Simulation summary

crystal & space group & functional & remark & ω$_{max}$(Γ) [cm-1] \\
\hline
ordered In$_{0.2}$Ga$_{0.4}$Al$_{0.4}$Sb & R3m, no. 160 & DFT (r2SCAN) & without LO-TO splitting & 326 \\